Compound & Symmetry & Functional & Result \\
\hline
GaRh3Sc2 & P-3m1 & DFT-r2SCAN & rms group velocity of electrons at the Fermi energy 4.11 10⁵ m/s; intraband plasma frequency for a-axis polarisation 2.00 eV; b-axis plasma energy ħω_p 2.00 eV; c-axis plasma energy ħω_p 2.06 eV \\
Ga2Co3Mn3 & R3m & DFT-r2SCAN & rms group velocity of electrons at the Fermi energy 3.87 10⁵ m/s; intraband plasma frequency for a-axis polarisation 3.43 eV; b-axis plasma energy ħω_p 3.43 eV; c-axis plasma energy ħω_p 2.07 eV \\
CuPt2Er & P4/mmm & DFT-r2SCAN & rms group velocity of electrons at the Fermi energy 7.91 10⁵ m/s; intraband plasma frequency for a-axis polarisation 3.66 eV; b-axis plasma energy ħω_p 3.66 eV; c-axis plasma energy ħω_p 4.10 eV \\
AlRh2Ca2 & Immm & DFT-r2SCAN & rms group velocity of electrons at the Fermi energy 6.38 10⁵ m/s; intraband plasma frequency for a-axis polarisation 5.78 eV; b-axis plasma energy ħω_p 4.57 eV; c-axis plasma energy ħω_p 3.52 eV \\
Ni5LiGe3 & P63/mcm & DFT-r2SCAN & rms group velocity of electrons at the Fermi energy 4.10 10⁵ m/s; intraband plasma frequency for a-axis polarisation 4.68 eV; b-axis plasma energy ħω_p 4.68 eV; c-axis plasma energy ħω_p 3.87 eV \\
Al8Mn4Nd & I4/mmm & DFT-r2SCAN & rms group velocity of electrons at the Fermi energy 3.46 10⁵ m/s \\
Ga6Co5Mn & Immm & DFT-r2SCAN & rms group velocity of electrons at the Fermi energy 3.53 10⁵ m/s; intraband plasma frequency for a-axis polarisation 3.99 eV; b-axis plasma energy ħω_p 2.39 eV; c-axis plasma energy ħω_p 1.50 eV \\
Ni3Ca & R-3m & DFT-r2SCAN & rms group velocity of electrons at the Fermi energy 2.76 10⁵ m/s; intraband plasma frequency for a-axis polarisation 3.28 eV; b-axis plasma energy ħω_p 3.28 eV; c-axis plasma energy ħω_p 2.69 eV \\